DFT results

formula & space group & method & theoretical E$_g$^dir [eV] & bandgap calculated with spin–orbit coupling (SOC) [eV] \\
\hline
rhombohedral CuLi$_2$Rb$_3$Sb$_2$ & R-3m, #166 & DFT-HSE06 & 2.09 & 1.49 \\